rev-vdW-DF2 predicts that SiH2F2 adsorbed on Si-terminated NbSi2(10-12) (remark: some starts fell apart, so it may be short-lived) has a nearest-neighbour Si_ads–Nb_surf distance of 2.69 Å, a shortest bond from adsorbate Si to surface Si of 2.70 Å, a nearest-neighbour H_ads–Nb_surf distance of 1.90 Å, a d(F–Si) in the adsorbate of 1.62 Å and a max. Si-H bond length (adsorbate) of 1.68 Å.